{"formula": "MgTlO6I", "sg": "No. 149", "xc": "HSE06 hybrid DFT", "remark": "without LO-TO splitting", "highest zone-center phonon frequency [cm⁻¹]": 744}
{"formula": "Nb4Mo", "sg": "No. 87", "xc": "GGA-PBEsol", "resistivity at 300 K [μΩ cm]": 13.8}
{"formula": "ScGaCO", "sg": "No. 166", "xc": "MACE-MPA-0 (machine-learned potential)", "lowest optical phonon at the zone centre (negative if imaginary) [cm⁻¹]": 93.20}
{"formula": "In2Ge2Te7", "sg": "Fd-3m", "xc": "PET-MAD-S 1.6 (machine-learned potential)", "volume [Å³ per atom]": 31.8}
{"formula": "Re2GaC", "sg": "No. 194", "xc": "r2SCAN meta-GGA", "density of states within about 0.2 eV of the Fermi level [states/eV per atom]": 0.759}
{"formula": "V3GaO8", "sg": "No. 8", "case": "[010] axis strained uniaxially by -3.6%", "xc": "r2SCAN meta-GGA", "lowest optical phonon at the zone centre (negative if imaginary) [cm⁻¹]": 129.5}
{"formula": "Ca2MgTe3", "sg": "No. 164", "xc": "DFT-LDA", "lowest optical phonon at the zone centre (negative if imaginary) [cm⁻¹]": 70.27}
{"formula": "Sr2AuBiO6", "sg": "C2/m", "xc": "DD-PBE0+SOC", "theoretical band gap [eV]": 3.22}